[r2SCAN+rVV10] polar orthorhombic (Pca21) HfO2 with Pr on 18.8% of the cation sites and compensating vacancies on 4.69% of the O sites, stress-free, one quasi-random Hf26Pr6O61 cell, single domain, axis 1 the long one and 3 along the polarization as counted from fluorite (remark: the polar phase is strongly distorted): clamped-ion piezoelectric constant e33 = 0.40 C m⁻², internal-relaxation part of the piezoelectric stress coefficient e33 = -1.25 C m⁻², clamped-ion elastic constant C33 = 411 GPa